Calculated properties

Q: What does DFT (r2SCAN) give for HfZr2TiO8 (P-42m) (biaxial ε_∥ = -0.5%, (100) plane) (remark: without LO-TO splitting)?
A: The highest zone-center phonon frequency is 749 cm-1.